DFT results

1. K<sub>3</sub>SnIrCl<sub>8</sub> (space group Pmn2<sub>1</sub>), 119Sn Mössbauer resonance: r2SCAN+rVV10 tin isomer shift referenced to SnO<sub>2</sub> or CaSnO<sub>3</sub> 1.94 mm/s, Sn quadrupole splitting 2.26 mm/s, electric field gradient V<sub>zz</sub> at Sn -27.2 ×10²¹ V/m², Sn-site field-gradient asymmetry parameter 0.13
2. Mg<sub>4</sub>GaSn<sub>2</sub> (space group I4/mmm), 119Sn Mössbauer resonance: r2SCAN tin isomer shift referenced to SnO<sub>2</sub> or CaSnO<sub>3</sub> 2.18 mm/s, Sn quadrupole splitting 1.22 mm/s, electric field gradient V<sub>zz</sub> at Sn -14.6 ×10²¹ V/m², Sn-site field-gradient asymmetry parameter 0.14
3. Ba2AgAu6Sn (space group C2/m), 119Sn Mössbauer spectrum: r2SCAN tin isomer shift referenced to SnO<sub>2</sub> or CaSnO<sub>3</sub> 1.92 mm/s, Sn quadrupole splitting 0.77 mm/s, electric field gradient V<sub>zz</sub> at Sn -9.16 ×10²¹ V/m², Sn-site field-gradient asymmetry parameter 0.21
4. Sc<sub>5</sub>Sn<sub>3</sub>Si (space group P6<sub>3</sub>/mcm), 119Sn Mössbauer resonance: r2SCAN tin isomer shift referenced to SnO<sub>2</sub> or CaSnO<sub>3</sub> 1.84 mm/s, Sn quadrupole splitting -0.96 mm/s, electric field gradient V<sub>zz</sub> at Sn 10.1 ×10²¹ V/m²
5. Rb<sub>2</sub>Cr<sub>2</sub>SnSe<sub>6</sub> (space group C2/m), 119Sn Mössbauer resonance: r2SCAN+rVV10 tin isomer shift referenced to SnO<sub>2</sub> or CaSnO<sub>3</sub> 1.50 mm/s, Sn quadrupole splitting 0.15 mm/s, electric field gradient V<sub>zz</sub> at Sn -1.83 ×10²¹ V/m², Sn-site field-gradient asymmetry parameter 0.34
6. Y2IrSn (space group P21/m), 119Sn Mössbauer spectrum: r2SCAN tin isomer shift referenced to SnO<sub>2</sub> or CaSnO<sub>3</sub> 1.86 mm/s, Sn quadrupole splitting -1.17 mm/s, electric field gradient V<sub>zz</sub> at Sn 14.0 ×10²¹ V/m², Sn-site field-gradient asymmetry parameter 0.24
7. Cs2AgSnCl6 (space group I4/mmm), 119Sn Mössbauer spectrum: r2SCAN+rVV10 tin isomer shift referenced to SnO<sub>2</sub> or CaSnO<sub>3</sub> 2.89 mm/s, Sn quadrupole splitting -0.01 mm/s, electric field gradient V<sub>zz</sub> at Sn 0.09 ×10²¹ V/m², Sn-site field-gradient asymmetry parameter 0.00
8. BaZn<sub>2</sub>AlSn (space group I4mm), 119Sn Mössbauer resonance: r2SCAN tin isomer shift referenced to SnO<sub>2</sub> or CaSnO<sub>3</sub> 1.93 mm/s, Sn quadrupole splitting -0.22 mm/s, electric field gradient V<sub>zz</sub> at Sn 2.60 ×10²¹ V/m², Sn-site field-gradient asymmetry parameter 0.00